Computed values

With HSE06 on r²SCAN geometries, we obtain for a Zn atom (bonded to 3 O; to 4 O without the defect; 3.17 Å from the defect) at an O vacancy holding two H (charge +2; as one H on metal and a hydroxyl; the missing O was bonded to 1 In and 3 Zn; nearest metals Zn at 1.9 Å, In at 1.9 Å, Zn at 2.0 Å, Zn at 3.1 Å and Zn at 3.2 Å) in low-density amorphous InGaZnO4 (4.75 g/cm³) (remark: such values missed their lab check; a learned potential made the glass) a ⁶⁷Zn NMR quadrupolar coupling parameter C_Q of 47.4 MHz.